First-principles data

The etch step H(g) → H (on the site's neighbour Si), with none of the surface's bonds parted (the first reaction of H• near the Ge-Si back bond of (*Si)GeH2(OH)) on H-covered Si(111) with one adatom bound to each topmost Si (periodic slab with a lateral area of 1.15 nm²) was studied in HSE06-D3(BJ)//r²SCAN+rVV10 (remark: not checked against measurements), where its ΔE_ads prior to reaction (< 0 when bound) equals -0.04 eV and its reaction energy from separated reactants to product equals -0.52 eV.
The etch step CH2F2(g) → CH2F (on 1 Ge) + F (on 1 Si) (CH2F2 breaking its C-F bond) on clean, dimer-reconstructed Si₀.₅Ge₀.₅(100) with buckled dimers in a p(2×2) cell (periodic slab with a lateral area of 1.22 nm²) was studied in HSE06-D3(BJ)//r²SCAN+rVV10 (remark: not checked against measurements; one random arrangement of the alloy), where its ΔE_ads prior to reaction (< 0 when bound) equals -0.26 eV and its reaction energy from separated reactants to product equals -2.36 eV.